Simulation summary

amorphous SiO2 surface at a coverage of 4.1 OH per nm², C atom (bonded to 3 H and N; one of 6 alike) of intact adsorbed Al(NMe2)3, areal coverage of 0.69 per square nanometer
functional: PBEsol ΔSCF on r2SCAN+rVV10 geometries
remark: its lab check passed, but had no case like this; one small patch, and a learned potential made the glass; the surface is metastable, as it has a lower form; at best metastable, as a reacted form is lower
C 1s binding energy (referenced to the vacuum level of the adsorbate-free surface, calibrated to one measured line): 290.91 eV

Ru(0001)-(2×2) with 0.25 ML of O in hcp sites, C atom (bonded to 3 C) of intact adsorbed Pt(MeCp)Me3, areal coverage of 0.99 per square nanometer
functional: r2SCAN ΔSCF on r2SCAN+rVV10 geometries
remark: its lab check passed, but had no case like this; partly dissociated, with a bond stretched by over 18%
C 1s core-level binding energy (CLBE, Fermi-level reference, aligned to one measured peak): 283.69 eV

hydroxylated (-111) surface of monoclinic HfO2 with 2.3 terminal and 2.3 bridging OH groups per nm², C atom (in C8H13HfO; bonded to 3 H and C) of the adsorbed product of the step O-H* + Hf(MeCp)2Me(OMe) → O-Hf(MeCp)Me(OMe)* + MeCpH, areal coverage of 0.76 per square nanometer
functional: HSE06 ΔSCF on r2SCAN+rVV10 geometries
remark: its lab check passed, but had no case like this; the product may have lower forms
C 1s binding energy (referenced to the vacuum level of the adsorbate-free surface, calibrated to one measured line): 290.20 eV

Mo(110), with half a layer of O in threefold hollows (2×1), C atom (bonded to H and 2 C) of intact adsorbed acetylacetone (enol), coverage 0.89 per nm²
functional: RPBE ΔSCF on r2SCAN+rVV10 geometries
remark: its lab check passed, but had no case like this; at best metastable, as a reacted form is lower
C 1s core-level binding energy (CLBE, Fermi-level reference, aligned to one measured peak): 284.26 eV

NH2- and H-passivated Si(100)-2×1 (one of each per dimer, NH2 lining one side of the row and H the other), C atom (in C2H4O2; bonded to 3 H and C) of reacted acetic acid (inserted into a surface Si-Si bond), areal coverage of 0.85 per square nanometer
functional: PBEsol ΔSCF on r2SCAN+rVV10 geometries
remark: other products may be lower
C 1s binding energy (referenced to the vacuum level of the adsorbate-free surface, calibrated to one measured line): 289.29 eV